Simulation summary

1. gas-phase dissociation AlCl2(SMe) → AlCl2 + SMe: r2SCAN-D4//ωB97X-D3(BJ) (remark: not checked against measurements) energy required to break the bond at T = 0 K 3.61 eV
2. reaction Co(CH3C(O)CHC(CH2)O)(acac)2* → Co(acac)2* + CH3C(O)CHC(CH2)O* on Co/Si-terminated CoSi(100), acac: acetylacetonate: rev-vdW-DF2 (remark: this method puts whole depositions too far uphill) reaction energy for separately adsorbed reactants and products -0.40 eV